Relaxed structures from a DFT study of Pt on Ga's site in Ga3AlP4 (P-43m)

They can include metastable forms and reference structures, such as a clean host or a free molecule. Learned potentials proposed many of the starting structures, and made any amorphous part.

A periodic cell (Al6Ga17P24Pt, charge +1), relaxed in DD-RSH-CAM:
48
Lattice="-5.4595 -5.4595 5.4595 -5.4595 5.4595 5.4595 -5.4595 0 -10.9189" pbc="T T T"
P -6.805 -1.301 -9.544
Ga -8.183 0.072 -8.193
P -9.583 4.119 -6.783
P -6.926 1.526 -6.728
Ga -8.077 -2.684 -5.583
Al -5.457 0.08 -5.471
Al -10.921 -5.384 -5.45
Al -10.884 -0.052 -5.427
Ga -8.294 2.779 -5.341
P -9.439 -3.949 -4.198
P -6.798 -1.339 -4.138
P -9.601 1.346 -4.053
P -12.19 -1.486 -4.001
Ga -8.215 -0.054 -2.763
Pt -10.91 -2.964 -2.737
Ga -13.623 -0.053 -2.697
Ga -2.726 -0.012 -2.729
Ga -5.47 2.724 -2.703
Ga -10.916 2.766 -2.73
P -9.653 -1.485 -1.451
P -4.092 -1.375 -1.362
P -12.23 1.344 -1.409
P -6.867 1.331 -1.375
P -9.571 4.159 -1.372
Ga -8.191 -2.773 -0.009
Al -10.951 -0.051 -0.027
Al -5.47 -0.005 -0.019
Ga -8.206 2.744 -0.021
P -6.836 -1.36 1.337
P -9.555 1.324 1.318
P -9.555 -4.085 1.383
P -12.297 -1.344 1.396
P -4.13 1.367 1.358
P -6.822 4.083 1.365
Ga -5.442 -2.732 2.703
Ga -8.187 -0.004 2.731
Ga -13.645 0.067 2.737
Ga -10.9 2.729 2.696
Ga -5.473 2.724 2.762
P -6.817 -4.081 4.077
P -9.541 -1.359 4.123
P -4.076 -1.342 4.07
P -6.818 1.322 4.145
P -12.244 1.372 4.101
Ga -8.185 -2.773 5.468
Al -10.908 -0.004 5.479
Ga -8.169 2.744 5.481
P -9.51 1.333 6.834

A periodic cell (Al6Ga17P24Pt, net moment 3 μB), relaxed in DD-RSH-CAM:
48
Lattice="-5.4595 -5.4595 5.4595 -5.4595 5.4595 5.4595 -5.4595 0 -10.9189" pbc="T T T"
P -6.819 -1.361 -9.555
Ga -8.183 0.002 -8.188
P -9.558 -1.363 -6.817
P -6.812 1.372 -6.831
Ga -8.19 -2.727 -5.454
Al -10.909 -0.005 -5.45
Al -5.451 0.008 -5.467
Ga -8.184 2.731 -5.465
Al -10.924 -5.45 -5.449
P -9.567 -4.081 -4.082
P -12.264 -1.375 -4.083
P -6.815 -1.358 -4.102
P -9.554 1.363 -4.099
P -4.094 1.363 -4.1
Pt -10.92 -2.731 -2.726
Ga -13.642 -0.006 -2.723
Ga -8.189 -0.005 -2.738
Ga -2.727 -0.001 -2.73
Ga -10.917 2.728 -2.729
P -15.019 -1.356 -1.354
P -9.568 -1.374 -1.377
P -4.095 -1.361 -1.358
P -12.281 1.364 -1.359
P -6.818 1.36 -1.367
P -9.555 4.099 -1.363
Ga -8.191 -2.732 -0.01
Al -10.924 -0.005 -0.009
Al -5.46 0.001 0
Ga -8.188 2.726 -0.004
P -12.278 -1.361 1.359
P -6.823 -1.361 1.359
P -9.558 1.357 1.357
P -4.097 1.359 1.362
P -6.819 4.098 1.358
Ga -10.913 -2.728 2.728
Ga -5.46 -2.729 2.73
Ga -13.652 0.004 2.728
Ga -8.187 0.001 2.73
Ga -10.916 2.73 2.73
Ga -5.456 2.731 2.73
P -6.82 -4.096 4.1
P -9.551 -1.36 4.1
P -12.276 1.359 4.098
P -6.813 1.358 4.102
Ga -8.182 -2.731 5.467
Al -10.915 0.001 5.46
Ga -8.186 2.726 5.462
P -9.554 1.359 6.826

A periodic cell (Al6Ga17P24Pt, charge -1, net moment 2 μB), relaxed in DD-RSH-CAM:
48
Lattice="-5.4595 -5.4595 5.4595 -5.4595 5.4595 5.4595 -5.4595 0 -10.9189" pbc="T T T"
P -6.811 -1.318 -9.547
Ga -8.178 0.039 -8.146
P -6.893 1.431 -6.75
Ga -8.129 -2.729 -5.516
Al -5.491 0.046 -5.473
Al -10.884 -5.416 -5.446
Al -10.93 -0.04 -5.422
Ga -8.244 2.73 -5.406
P -9.474 -4.038 -4.176
P -6.807 -1.356 -4.103
P -9.589 1.347 -4.065
P -12.214 -1.431 -4.03
Pt -10.911 -2.915 -2.735
Ga -5.461 -2.73 -2.731
Ga -13.615 -0.043 -2.743
Ga -8.221 -0.045 -2.717
Ga -2.727 0.006 -2.729
Ga -10.917 2.745 -2.73
P -9.624 -1.431 -1.425
P -4.093 -1.36 -1.355
P -12.243 1.347 -1.395
P -6.832 1.358 -1.376
P -9.565 4.142 -1.37
Ga -8.215 -2.707 -0.032
Al -10.905 -0.039 -0.033
Al -5.465 0.011 -0.001
Ga -8.203 2.744 -0.021
P -9.564 1.358 1.347
P -9.549 -4.094 1.355
P -12.275 -1.362 1.365
P -6.828 -1.359 1.354
P -4.094 1.361 1.358
P -6.821 4.098 1.356
Ga -10.913 -2.73 2.726
Ga -5.461 -2.727 2.734
Ga -13.653 0.036 2.689
Ga -8.188 0.011 2.731
Ga -5.453 2.728 2.731
P -6.823 -4.092 4.106
P -9.549 -1.36 4.107
P -4.1 -1.36 4.097
P -12.281 1.362 4.102
P -6.81 1.356 4.115
P -4.108 4.102 4.103
Ga -8.16 -2.707 5.492
Al -10.912 0.012 5.462
Ga -8.172 2.744 5.48
P -9.543 1.359 6.836

A periodic cell (Al6Ga17P24Pt, charge -3), relaxed in DD-RSH-CAM:
48
Lattice="-5.4595 -5.4595 5.4595 -5.4595 5.4595 5.4595 -5.4595 0 -10.9189" pbc="T T T"
P -6.802 -1.345 -9.55
Ga -8.157 0.002 -8.106
P -6.771 1.376 -6.863
P -9.557 -1.393 -6.785
Al -5.526 0.001 -5.49
Ga -8.152 2.639 -5.514
Ga -8.205 -2.82 -5.423
P -9.583 -4.087 -4.075
P -12.239 -1.401 -4.081
P -6.83 -1.388 -4.086
P -9.556 1.337 -4.101
P -4.085 1.339 -4.139
Pt -10.907 -2.744 -2.742
Ga -5.477 -2.735 -2.715
Ga -8.22 -0.042 -2.685
Ga -2.721 0.011 -2.738
Ga -10.906 2.699 -2.739
P -9.578 -1.401 -1.397
P -4.087 -1.361 -1.356
P -12.256 1.342 -1.378
P -6.788 1.377 -1.379
P -9.557 4.115 -1.381
Al -10.859 -0.039 -0.05
Ga -8.213 -2.672 -0.042
Al -16.293 -0.001 0.016
Al -5.447 0.017 0.009
Ga -8.195 2.734 -0.031
P -12.256 -1.395 1.308
P -6.812 4.1 1.34
P -6.799 -1.361 1.375
P -4.052 1.348 1.352
P -9.561 1.379 1.366
Ga -13.66 -0.002 2.629
Ga -10.898 -2.73 2.68
Ga -8.18 0.018 2.724
Ga -5.425 2.724 2.699
Ga -5.46 -2.728 2.763
P -6.811 -4.123 4.12
P -9.562 -1.362 4.071
P -12.306 1.344 4.09
P -6.798 1.38 4.08
Al -10.912 0.018 5.436
Ga -8.141 -2.674 5.48
Al -5.497 -0.04 5.493
Ga -8.164 2.734 5.476
P -9.57 1.376 6.826
Ga -8.135 -0.04 8.128
P -9.528 -1.388 9.527

A periodic cell (Al6Ga17P24Pt, charge -2, net moment 1 μB), relaxed in DD-RSH-CAM:
48
Lattice="-5.4595 -5.4595 5.4595 -5.4595 5.4595 5.4595 -5.4595 0 -10.9189" pbc="T T T"
P -6.798 -1.333 -9.55
Ga -8.151 0.046 -8.138
P -9.522 -1.373 -6.814
P -6.824 1.442 -6.811
P -9.558 4.09 -6.817
Ga -8.138 -2.79 -5.491
Al -5.498 0.042 -5.496
Al -10.862 -5.414 -5.437
Ga -8.221 2.669 -5.447
P -9.535 -4.011 -4.12
P -6.8 -1.374 -4.118
P -9.582 1.303 -4.075
P -4.086 1.348 -4.11
Ga -5.473 2.725 -2.772
Pt -10.913 -2.739 -2.74
Ga -8.215 -0.086 -2.698
Ga -2.721 -0.007 -2.739
Ga -10.909 2.71 -2.739
P -4.086 -1.371 -1.36
P -12.236 1.304 -1.405
P -6.817 1.349 -1.386
P -9.561 4.128 -1.386
P -9.53 -1.475 -1.35
Ga -8.152 -2.715 0.02
Al -10.872 -0.081 -0.048
Al -5.452 0.005 -0.001
Ga -8.197 2.734 -0.039
P -12.297 -1.373 1.336
P -9.558 1.354 1.334
P -6.815 4.088 1.341
P -6.779 -1.36 1.392
P -4.086 1.355 1.351
Ga -13.667 0.047 2.661
Ga -8.181 0.014 2.72
Ga -10.914 2.721 2.718
Ga -5.444 2.726 2.723
Ga -5.426 -2.735 2.752
P -6.813 -4.111 4.091
P -9.582 -1.36 4.05
P -12.272 1.354 4.092
P -6.801 1.358 4.103
Ga -8.207 -2.715 5.419
Al -10.907 0.004 5.443
Al -5.488 -0.077 5.486
Ga -8.163 2.736 5.478
P -6.83 -1.469 6.784
P -9.541 1.349 6.826
Ga -8.144 -0.084 8.137

A periodic cell (Al6Ga17P24Pt, charge +3), relaxed in DD-RSH-CAM:
48
Lattice="-5.4595 -5.4595 5.4595 -5.4595 5.4595 5.4595 -5.4595 0 -10.9189" pbc="T T T"
P -6.819 1.407 -6.858
Ga -8.18 -2.653 -5.491
Al -10.873 0.015 -5.477
Al -5.389 0.012 -5.465
Ga -8.219 2.803 -5.434
P -12.256 -1.413 -4.053
P -6.811 -1.34 -4.127
P -9.558 1.369 -4.107
P -4.113 1.379 -4.076
P -9.6 -4.034 -4.047
Ga -8.162 0.025 -2.798
Pt -10.937 -2.723 -2.718
Ga -13.688 0.021 -2.664
Ga -2.74 -0.017 -2.735
Ga -10.929 2.739 -2.731
Ga -5.472 2.725 -2.696
P -9.6 -1.41 -1.408
P -4.102 -1.37 -1.371
P -6.85 1.34 -1.354
P -12.301 1.375 -1.352
P -9.562 4.078 -1.36
Ga -8.166 -2.807 0.015
Al -10.987 0.014 0.013
Al -5.471 -0.021 -0.019
Al -0.094 0.016 0.005
Ga -8.187 2.717 0.011
P -6.849 -1.36 1.335
P -9.55 1.326 1.338
P -12.296 -1.345 1.387
P -4.148 1.366 1.367
P -6.83 4.088 1.369
Ga -2.749 -0.004 2.649
Ga -5.464 -2.739 2.688
Ga -8.198 -0.024 2.728
Ga -10.897 2.726 2.7
Ga -13.651 -0.001 2.808
Ga -5.497 2.727 2.754
P -6.827 -4.082 4.069
P -9.551 -1.36 4.119
P -4.108 -1.348 4.072
P -6.843 1.326 4.116
P -12.249 1.367 4.086
P -4.134 4.124 4.128
Ga -8.228 -2.806 5.436
Ga -8.209 2.713 5.443
Al -10.929 -0.02 5.473
P -9.546 1.334 6.81
P -6.838 4.077 6.817

A periodic cell (Al6Ga17P24Pt, charge +1, net moment 2 μB), relaxed in DD-RSH-CAM:
48
Lattice="-5.4595 -5.4595 5.4595 -5.4595 5.4595 5.4595 -5.4595 0 -10.9189" pbc="T T T"
P -6.81 -1.341 -9.548
P -9.525 -1.338 -6.837
P -6.841 1.476 -6.807
P -9.586 4.122 -6.788
Ga -8.128 -2.693 -5.514
Al -5.425 0.057 -5.481
Al -10.901 -0.043 -5.444
Ga -8.246 2.768 -5.407
P -9.535 -3.99 -4.111
P -6.791 -1.336 -4.134
P -9.572 1.332 -4.079
Pt -10.916 -2.728 -2.727
Ga -13.645 -0.039 -2.711
Ga -8.191 -0.043 -2.75
Ga -2.725 -0.016 -2.73
Ga -10.916 2.735 -2.73
Ga -5.484 2.725 -2.725
P -4.09 -1.371 -1.358
P -12.26 1.335 -1.38
P -6.848 1.336 -1.368
P -9.562 4.119 -1.371
P -9.545 -1.466 -1.342
Ga -8.133 -2.776 0.044
Al -10.934 -0.038 -0.01
Al -5.465 -0.01 -0.009
Ga -8.196 2.731 -0.013
P -9.554 1.336 1.333
P -9.552 -4.088 1.384
P -6.806 -1.358 1.375
P -12.307 -1.341 1.381
P -4.13 1.365 1.363
P -6.822 4.085 1.359
Ga -5.428 -2.731 2.722
Ga -8.188 -0.002 2.73
Ga -2.712 0.051 2.704
Ga -10.896 2.733 2.706
Ga -13.659 0.049 2.752
Ga -5.477 2.729 2.754
P -6.819 -4.085 4.075
P -9.57 -1.359 4.085
P -6.818 1.332 4.129
P -12.244 1.367 4.095
Ga -8.239 -2.776 5.414
Al -5.487 -5.405 5.478
Al -10.911 -0.008 5.468
Ga -8.177 2.731 5.471
P -6.84 -1.469 6.815
P -9.528 1.339 6.826

A periodic cell (Al6Ga17P24Pt, charge -1), relaxed in DD-RSH-CAM:
48
Lattice="-5.4595 -5.4595 5.4595 -5.4595 5.4595 5.4595 -5.4595 0 -10.9189" pbc="T T T"
P -6.793 -1.303 -9.542
Ga -8.141 0.106 -8.16
P -9.481 -1.347 -6.836
P -6.86 1.553 -6.779
P -9.586 4.113 -6.79
Ga -8.067 -2.755 -5.552
Al -5.479 0.1 -5.508
Al -10.879 -5.361 -5.425
Al -10.935 -0.121 -5.429
Ga -8.291 2.705 -5.387
P -9.493 -3.911 -4.157
P -6.772 -1.349 -4.145
P -9.604 1.271 -4.05
P -4.082 1.355 -4.085
Ga -13.599 -0.123 -2.769
Ga -5.505 2.725 -2.772
Pt -10.909 -2.735 -2.741
Ga -8.216 -0.128 -2.706
Ga -2.717 -0.024 -2.74
Ga -10.907 2.727 -2.739
P -4.082 -1.376 -1.355
P -12.208 1.276 -1.424
P -6.844 1.33 -1.395
P -9.568 4.155 -1.389
P -9.496 -1.564 -1.312
Al -10.877 -0.119 -0.047
Al -5.464 -0.003 -0.007
Ga -8.203 2.739 -0.048
Ga -8.095 -2.751 0.08
P -9.559 1.337 1.312
P -4.114 1.362 1.345
P -6.812 4.077 1.339
P -6.757 -1.36 1.415
P -12.335 -1.347 1.354
Ga -8.182 0.013 2.72
Ga -13.677 0.1 2.683
Ga -10.897 2.726 2.703
Ga -5.462 2.722 2.746
Ga -5.391 -2.739 2.752
P -9.6 -1.359 4.035
P -6.814 -4.105 4.07
P -6.802 1.329 4.132
P -12.25 1.362 4.097
Ga -8.261 -2.753 5.364
Al -10.898 0 5.451
Ga -8.152 2.741 5.487
P -6.865 -1.562 6.758
P -9.508 1.328 6.833

A periodic cell (Al6Ga17P24Pt, net moment 1 μB), relaxed in DD-RSH-CAM with forces of up to 0.11 eV/Å left:
48
Lattice="-5.4595 -5.4595 5.4595 -5.4595 5.4595 5.4595 -5.4595 0 -10.9189" pbc="T T T"
P -6.799 -1.283 -9.537
Ga -8.186 0.095 -8.18
P -9.524 -1.341 -6.842
P -6.914 1.517 -6.737
Ga -8.08 -2.706 -5.569
Al -10.912 -5.367 -5.46
Al -5.465 0.095 -5.474
Al -10.917 -0.07 -5.427
Ga -8.297 2.756 -5.362
P -9.462 -3.951 -4.196
P -12.247 -1.509 -4.068
P -6.794 -1.337 -4.14
P -9.607 1.327 -4.055
Pt -10.913 -2.924 -2.735
Ga -13.613 -0.075 -2.733
Ga -8.227 -0.077 -2.738
Ga -2.729 -0.006 -2.732
Ga -5.493 2.731 -2.723
Ga -10.918 2.757 -2.734
P -6.786 -4.071 -1.356
P -9.595 -1.506 -1.392
P -4.094 -1.368 -1.361
P -12.229 1.326 -1.415
P -6.869 1.336 -1.379
P -9.576 4.174 -1.39
Ga -8.165 -2.743 0.022
Al -10.924 -0.069 -0.035
Al -5.468 0.008 -0.013
Ga -8.213 2.758 -0.037
P -9.554 1.337 1.311
P -4.128 1.387 1.348
P -9.551 -4.076 1.386
P -6.808 -1.352 1.362
P -12.316 -1.342 1.381
P -6.828 4.089 1.356
Ga -5.424 -2.726 2.714
Ga -8.188 0.008 2.725
Ga -13.649 0.096 2.715
Ga -10.898 2.734 2.692
Ga -5.481 2.729 2.757
P -6.826 -4.071 4.067
P -9.573 -1.348 4.088
P -6.826 1.336 4.144
P -4.128 4.119 4.125
Ga -8.214 -2.739 5.428
Al -10.913 0.007 5.468
Ga -8.165 2.762 5.489
P -9.51 1.339 6.827

A periodic cell (Al6Ga17P24Pt, charge -1, net moment 2 μB), relaxed in DD-RSH-CAM:
48
Lattice="-5.4595 -5.4595 5.4595 -5.4595 5.4595 5.4595 -5.4595 0 -10.9189" pbc="T T T"
P -6.91 1.296 -6.871
Al -5.498 0.016 -5.505
Ga -8.19 2.704 -5.493
Al -10.924 -5.436 -5.421
Ga -8.213 -2.76 -5.418
Al -10.927 -0.034 -5.411
P -6.809 -1.362 -4.107
P -9.56 1.369 -4.098
P -9.622 -4.041 -4.039
P -12.222 -1.427 -4.032
Ga -13.623 -0.028 -2.736
Ga -2.755 0.013 -2.745
Ga -8.128 0.059 -2.742
Ga -10.928 2.721 -2.725
Pt -10.919 -2.736 -2.557
P -4.107 -1.367 -1.372
P -9.478 -1.292 -1.428
P -12.288 1.363 -1.352
P -6.769 1.414 -1.37
P -9.559 4.111 -1.373
P -15.027 -1.34 -1.343
Ga -8.193 -2.698 -0.049
Al -10.884 -0.008 -0.048
Al -5.456 0.012 -0.004
Ga -8.188 2.741 -0.014
P -9.565 -4.084 1.317
P -12.267 -1.357 1.318
P -6.813 -1.364 1.356
P -1.377 -1.368 1.367
P -9.548 1.363 1.354
P -4.11 1.36 1.374
P -6.828 4.108 1.364
Ga -5.484 -2.762 2.739
Ga -10.889 -2.692 2.703
Ga -2.799 -0.066 2.748
Ga -13.667 0.009 2.68
Ga -8.17 0.012 2.728
Ga -10.929 2.719 2.72
Ga -5.459 2.742 2.745
P -6.85 -4.115 4.109
P -9.529 -1.352 4.102
P -4.145 -1.415 4.128
P -12.286 1.342 4.086
P -6.804 1.355 4.118
Al -10.918 -0.003 5.45
Ga -8.167 -2.716 5.502
Ga -8.191 2.724 5.457
P -9.558 1.346 6.821
